Task: estimate the r2SCAN result for Ca3CoC3N3 (P63/m).
Answer: calculated energy band gap 1.19 eV

Task: estimate the r²SCAN+rVV10 result for CsLi(N3)2 (I-42d).
Answer: mean refractive index change per unit pressure 28.30 10⁻³ per GPa, maximum M2 (longitudinal acoustic mode) 38.6 10⁻¹⁵ s³/kg and maximum n⁷p²/(ρv) for Brillouin scattering 645 10⁻⁹ m² s/kg

Q: What does r²SCAN with spin-orbit coupling give for SnBi2Se4 (R3m)?
A: The VBM spin splitting (r2SCAN) is 25 meV, the CB-edge spin splitting Δc from r2SCAN is 25 meV, the r²SCAN conduction-band-edge Rashba constant is 0.11 eV Å, the proportion of conduction band edge spin polarization along one axis, r2SCAN meta-GGA is 50 % and the r²SCAN-calculated overall uniaxial share of spin polarisation at the conduction band edge is 50 %.

Task: estimate the r2SCAN result for HgK4As2 (R-3m).
Answer: calculated density 3.16 g cm⁻³, E_hull (compound itself excluded from the hull) -84 meV atom⁻¹ and cohesion energy 1.94 eV per atom